With PBEsol ΔSCF on r2SCAN+rVV10 geometries, we obtain for an N atom (in C6H19N3Sb; bonded to H, 2 C and Sb) of reacted Sb(NMe2)3 (turned into C6H19N3Sb (with H from the slab, on O)) on α-cristobalite SiO2(101) with 4.9 single silanols per nm² (coverage 0.61 per nm²) (remark: not checked against measurements; other products may be lower; less sure, as electrons probably drifted into a level that the hole pulls down) a core-level N 1s binding-energy shift (relative to N bonded to 2 C and Sb in gaseous Sb(NMe2)3) of 2.40 eV.
With r2SCAN+rVV10, we obtain for w-AlN:Lu with Lu at 8.33% of cation sites (stress-free, Al44Lu4N48 SQS supercell, one configuration) an effective coordination number of Al of 4.0, a mean bond length of Al of 1.897 Å, an effective coordination number of Lu of 4.0, a mean bond length of Lu of 2.137 Å, an effective coordination number of N of 3.9 and a mean bond length of N of 1.905 Å.
Calculations on the reaction cod* + O* → cyclo[CH2CH2CHCHCH2CHCHCH]* + OH* on Rh(111) (cod: 1,5-cyclooctadiene) with r2SCAN+rVV10//rev-vdW-DF2 (remark: not checked against measurements; the slab's lower magnetic state isn't used) yield a reaction energy (each species adsorbed separately) of -0.41 eV.
Calculations on the reaction SbH3(g) → SbH2* + H* (dissociative adsorption) at the two atoms of one dimer (bare Si and bare Si) on clean (001) surface of silicon with 2×1 periodicity (2.36 nm² supercell) with transition-state theory on rev-vdW-DF2//r2SCAN+rVV10 (remark: r2SCAN+rVV10 missed its lab check on barriers; a lower path may exist) yield a log10 of the rate of crossing the barrier in s⁻¹ (from the gas at 1 Torr, per free site, 400 °C) of 4.3, a log10 of the rate of crossing the barrier in s⁻¹ (from the gas at 1 Torr, per free site, 600 °C) of 3.9, a log10 of the rate of crossing the barrier in s⁻¹ (from the gas at 1 Torr, per free site, 800 °C) of 3.7, a log10 of the rate of crossing the barrier in s⁻¹ (from the gas at 1 Torr, per free site, 1000 °C) of 3.6, a log10 of the rate constant of crossing the barrier in s⁻¹ (from the adsorbed state, 400 °C) of 9.2 and a log10 of the rate constant of crossing the barrier in s⁻¹ (from the adsorbed state, 600 °C) of 10.0.
Calculations on hydroxylated β-Ga2O3(010), with 5.8 terminal OH and 5.8 bridging OH per nm², after replacing 5.8 OH per nm² by Cl (1.37 nm² cell) with HSE06//r2SCAN+rVV10 yield a highest occupied level of the slab's upper half (relative to vacuum) of -8.54 eV and a lowest unoccupied level of the slab's upper half (relative to vacuum) of -4.40 eV.
With r²SCAN, we obtain for O on N's site in a stack of amorphous HfO2 between TiN(111) electrodes with 5.2 more O per nm² (3.6 Å inside the electrode from interface 1, at a site bonded to 6 Ti, 8.6×10¹³ per cm²) (remark: one site in one model) a length of the O atom's shortest bond, to Ti of 2.2 Å and a Bader charge of the O atom of -1.45 e.
With r2SCAN on HSE06 geometries, we obtain for aluminum incorporated on the hafnium sublattice in baddeleyite-type HfO2 (q = +1, S = 1, approximate C1 symmetry) (remark: a lower, rearranged state exists) a net spin on all the Al atoms of -0.01 electrons, a net spin on all the Hf atoms of -0.06 electrons and a net spin on all the O atoms of 2.07 electrons.
With RPBE//rev-vdW-DF2, we obtain for Ru* on Al-terminated RuAl(100) with O preadsorbed at a coverage of 14.0 nm⁻² (supercell area of 1.07 nm²) (remark: the same calculation in rev-vdW-DF2 missed its lab check on clean surfaces; the surface itself rearranges; an adsorbed atom has sunk below the surface; an adsorbed state may be short-lived; the layer has a lower arrangement that the search missed; may include a further rebuilding of the surface) a formation energy (against Ru(s)) of 0.88 eV and a change in adsorption energy from the clean surface (positive if weaker) of -0.23 eV.